Formula	Symmetry	System	Functional	Remark	Result
rutile GeO2	P42/mnm	Y on Ge's site, charge +1, spin 1, about C2v symmetry, nucleus: Ge with 6 O at 1.88 to 1.92 Å, 4.3 Å from the atom with the most spin, mean of 4 alike	DD-PBE0 on HSE06 geometries	-	quadrupole coupling eQVzz/h of ⁷³Ge 16.6 MHz; net spin on the atom (in its Voronoi cell) 0.000 electrons
TS2 (Si–N hydrolysis assisted by NH3, Si nitride model cluster Si(OH)3-NHSi(OH)3, aqueous phase)	-	3 further explicit waters, etchant at 1 mol/L, associative path; at this point: H transfer	B3LYP-D4/C-PCM	-	Si-N distance (bond to the leaving group) 1.905 Å; magnitude of the imaginary frequency 1044 cm-1
CH3C(O)CHC(CH2)O(ads) → CH3C(O)CHCCH2(ads) + O(ads) on Si-terminated IrSi(011), axes b < a < c, at an Si precoverage of 15.3 nm⁻²	-	simulation cell of 1.57 nm² in the surface plane	RPBE//rev-vdW-DF2	not checked against measurements; the surface itself rearranges; an adsorbed state may be short-lived; the layer is metastable	reaction energy (each species adsorbed separately) -0.91 eV
cubic SrTiO3 (Pm-3m) doped with H on 4.17% of the O sites (2.1×10²¹ cm⁻³)	-	periodic charge-neutral doping, pristine r2SCAN lattice constants, SOC not included	HSE06 on r2SCAN geometries	not checked against measurements	shift on doping of the lowest level into which the valence band edge splits -0.592 eV; spectral weight of the lowest level into which the valence band edge splits 9 %; shift on doping of the second-lowest level into which the valence band edge splits -0.371 eV; spectral weight of the second-lowest level into which the valence band edge splits 7 %; shift on doping of the third-lowest level into which the valence band edge splits -0.072 eV; spectral weight of the third-lowest level into which the valence band edge splits 38 %
gas-phase reaction HfCl4 + Si(OH)3(Si(OH)3) → Hf(Si(OH)3)Cl3 + SiCl(OH)3	-	second reactant: a molecular model of an oxygen vacancy, which is an Si-Si bond; surface modeled: silica	transition-state theory with Eckart tunneling on ωB97M-V//ωB97X-D3(BJ)	not checked against measurements; the pair has a much lower bound form, so the molecule may stay on the site instead; another of the model's groups binds in the highest saddle, which may lie too low; a lower saddle may exist; the pair may be trapped as a complex	log10 of the rate constant in cm³ molecule⁻¹ s⁻¹ (100 °C, high-pressure limit) -23.0; log10 of the rate constant in cm³ molecule⁻¹ s⁻¹ (200 °C, high-pressure limit) -21.5; log10 of the rate constant in cm³ molecule⁻¹ s⁻¹ (300 °C, high-pressure limit) -20.6; log10 of the rate constant in cm³ molecule⁻¹ s⁻¹ (400 °C, high-pressure limit) -19.9
cubic TaN (tantalum(III) nitride)	Fm-3m, no. 225	free-standing 2.92 nm thick (111) film, 23 atomic layers thick, Ta-terminated top and bottom, current in the [1-21] direction at 300 K	DFT (r2SCAN)	not checked against measurements	ballistic conductance per width (Fermi level shifted by -0.2 eV) 34.9 G₀/nm; ballistic conductance per width (Fermi level shifted by -0.1 eV) 34.1 G₀/nm; ballistic conductance per width (Fermi level shifted by +0.1 eV) 34.7 G₀/nm; ballistic conductance per width (Fermi level shifted by +0.2 eV) 37.2 G₀/nm
gaseous SeH(SiH3)	-	name: hydrido(silyl)selenium	G0W0@ωB97X-D3(BJ)//ωB97X-D3(BJ)	-	binding energy of occupied level 1 (counted from the highest, with levels of like energy grouped) 9.4 eV; binding energy of occupied level 2 (counted from the highest, with levels of like energy grouped) 11.4 eV; binding energy of occupied level 3 (counted from the highest, with levels of like energy grouped) 12.7 eV; binding energy of occupied level 4 (counted from the highest, with levels of like energy grouped) 13.1 eV; binding energy of occupied level 5 (counted from the highest, with levels of like energy grouped) 14.0 eV; binding energy of occupied level 6 (counted from the highest, with levels of like energy grouped) 18.1 eV
C on O's site with added F near the interface of amorphous Al2O3 on amorphous InGaZnO4	-	2.8 Å into the amorphous InGaZnO4 from interface 1	hybrid DFT (HSE06)	one site in one model; includes a wider rearrangement of the stack; an unsure charge correction; not checked against measurements	passivation reaction energy (negative if exothermic) exchanging atoms with F2 molecules (Fermi level at mid-gap of amorphous InGaZnO4) -2.22 eV; passivation reaction energy (negative if exothermic) from HF, releasing 1/2 H2 (Fermi level at mid-gap of amorphous InGaZnO4) 0.68 eV
reaction Si2H6* → SiH3SiH2* + H* on Rh(211) precovered with 1.7 hfac per nm²	-	1.78 nm² cell, hfac: hexafluoroacetylacetonate	harmonic transition-state theory on r2SCAN+rVV10//rev-vdW-DF2	the same calculation in rev-vdW-DF2 missed its lab check on clean surfaces' barriers; an adsorbed state may be short-lived; only a state on top of the layer, and a chemisorbed one may have been missed; it may split as it lands; the layer has a lower arrangement that the search missed; the search may have missed a lower arrangement of the layer; the saddle is mainly another motion than the bond's breaking; the slab's lower magnetic state isn't used	log10 of the forward rate constant in s⁻¹ (200 °C) 10.9; log10 of the forward rate constant in s⁻¹ (300 °C) 10.9; log10 of the forward rate constant in s⁻¹ (400 °C) 10.9
diffusion of the pair of substitutional Cl and a vacancy on Ir sites along the Σ5 (310)[001] symmetric tilt grain boundary in CsCl-type IrAl	-	-	RPBE	not checked against measurements; a lower path may exist	migration barrier (along [001]) 2.68 eV
an O vacancy near the interface of SiO2 on GaN(1-100)	-	3.9 Å into the amorphous SiO2 from interface 1, at a site bonded to 2 Si	TASK	one site in one model; the same calculation in HSE06 missed its lab check	effective correlation energy U (charge +1) -1.03 eV
the reaction (CH3)3CNH2* → CH3C(CH2)(CH3)NH2* + H* on Mo(110) precovered with 2.3 (Cp) per nm²	-	1.75 nm² cell	harmonic transition-state theory on optB88-vdW//rev-vdW-DF2	the same calculation in rev-vdW-DF2 missed its lab check on clean surfaces' barriers; may be too fast, as any rise to the separated fragments isn't counted	log10 of the forward rate constant in s⁻¹ (200 °C) 5.2; log10 of the forward rate constant in s⁻¹ (300 °C) 6.4; log10 of the forward rate constant in s⁻¹ (400 °C) 7.3